zinc-blende InAs in F-43m, Br on As's site, charge +2 by GGA-PBEsol => d_Br–In (4 nearest In) 2.97 Å